Computed values

Q: What does r2SCAN+U give for Li3Cr2TiO6 (P-1)?
A: The net moment is 0.00 μB/atom.

Q: What does r2SCAN meta-GGA give for Ti5In4 (I4/mmm)?
A: The net moment is 0.00 μB/atom.

Task: estimate the r2SCAN+U result for Rb2TlNp2O7 (P-1).
Answer: net moment 0.00 μB/atom

Task: estimate the r2SCAN meta-GGA result for MnPd3Ag (P21/m).
Answer: net moment 0.00 μB/atom

Task: estimate the r2SCAN meta-GGA result for IrPd8Pt2 (C2/m).
Answer: net moment 0.38 μB/atom

Task: estimate the r2SCAN meta-GGA result for MoFe4Ni (F-43m).
Answer: net moment 1.30 μB/atom

Q: What does r2SCAN+U give for MnTiSb2O8 (Cmmm)?
A: The net moment is 0.00 μB/atom.

Task: estimate the r2SCAN+U result for Mg3FeSi2O8 (Pmc21).
Answer: net moment 0.00 μB/atom

Q: What does r2SCAN meta-GGA give for Ba12CaAu6 (Im-3)?
A: The net moment is 0.04 μB/atom.

Q: What does r2SCAN+U give for NaNp2F9 (Pnma)?
A: The net moment is 0.50 μB/atom.

Task: estimate the r2SCAN meta-GGA result for Cr6GaSi (Pm-3).
Answer: net moment 0.00 μB/atom

Task: estimate the r2SCAN meta-GGA result for Fe14GaGe (Cmmm).
Answer: net moment 2.27 μB/atom

Task: estimate the r2SCAN meta-GGA result for BaCu2F7 (C2/c).
Answer: net moment 0.00 μB/atom

Task: estimate the r2SCAN meta-GGA result for TiMnRh2 (P4/mmm).
Answer: net moment 0.00 μB/atom

Q: What does r2SCAN meta-GGA give for Fr3LiIrO4 (C2/c)?
A: The net moment is 0.00 μB/atom.

Q: What does r2SCAN meta-GGA give for Cu2HgMnS4 (I-42m)?
A: The net moment is 0.38 μB/atom.